DFT results

[r2SCAN+D3(BJ)] ruthenium(III) bromide (space group P63/mcm), -1.2% biaxial strain in the (0001) plane: strain perpendicular to the (0001) plane = 0.255 %
[PBE+D3(BJ)] TaMo3S8 (space group P-6m2), +1.5% biaxial strain in the (0001) plane: strain perpendicular to the (0001) plane = -0.413 %
[PBE+D3(BJ)] Hf4S7Se (space group P3m1), -1.5% biaxial strain in the (0001) plane: strain perpendicular to the (0001) plane = 0.535 %
[DFT (PBEsol)] WZ aluminum arsenide, +3% biaxial strain in the (0001) plane: strain perpendicular to the (0001) plane = -1.397 %
[rev-vdW-DF2] TaMoSe2Te2 (space group P3m1), +1.2% biaxial strain in the (0001) plane: strain perpendicular to the (0001) plane = -0.512 %
[DFT (PBE)] ordered MgSe0.25Te0.75 (space group P3m1), -0.75% biaxial strain in the (0001) plane: strain perpendicular to the (0001) plane = 0.639 %
[DFT (PBE)] GaAlNAs (space group P3m1), -2% biaxial strain in the (0001) plane: strain perpendicular to the (0001) plane = 1.113 %
[DFT (PBE)] K6ZnTe4 (space group P63mc), -1% biaxial strain in the (0001) plane: strain perpendicular to the (0001) plane = 1.046 %
[rev-vdW-DF2] NbMoSe4 (space group P-6m2), -1.5% biaxial strain in the (0001) plane: strain perpendicular to the (0001) plane = 0.684 %
[DFT (PBEsol)] Ni3Fe (space group R-3m), +1% biaxial strain in the (0001) plane: strain perpendicular to the (0001) plane = -0.539 %
[DFT (PBEsol)] La4Ti3O12 (space group R-3), -1.5% biaxial strain in the (0001) plane: strain perpendicular to the (0001) plane = 1.279 %
[DFT (PBE)] Mg2PBr (space group P3m1), -2.4% biaxial strain in the (0001) plane: strain perpendicular to the (0001) plane = 1.122 %
[DFT (PBEsol)] ordered In0.5Sc0.5N (space group P3m1), -1% biaxial strain in the (0001) plane: strain perpendicular to the (0001) plane = 1.283 %
[PBE+D3(BJ)] TaW3S6Te2 (space group P-6m2), +3% biaxial strain in the (0001) plane: strain perpendicular to the (0001) plane = -0.925 %
[DFT (PBEsol)] SnSi3O8 (space group P3), -3% biaxial strain in the (0001) plane: strain perpendicular to the (0001) plane = 0.934 %
[PBE+D3(BJ)] Bi5SbTe6 (space group P3m1), -0.75% biaxial strain in the (0001) plane: strain perpendicular to the (0001) plane = 0.856 %